Computed values

With TM, we obtain for a neutral N interstitial in Au6Si [P4/mmm] (28-atom cell) a density of states N(E) averaged over approximately EF ± 0.4 eV of 0.308 states/eV per atom.
Calculations on a neutral Mg vacancy in Mg2Zr2Ti [I4/mmm] (65-atom cell) with SOGGA yield a density of states N(E) averaged over approximately EF ± 0.4 eV of 0.806 states/eV per atom.
With SCAN+rVV10, we obtain for the point defect Bi_Ge in LaRh6Ge3As [P-6m2] (1/9 substitution) a density of states N(E) averaged over approximately EF ± 0.4 eV of 0.396 states/eV per atom.
With r2SCAN, we obtain for ZrIr2In [P4/mmm] a density of states N(E) averaged over approximately EF ± 0.4 eV of 0.340 states/eV per atom.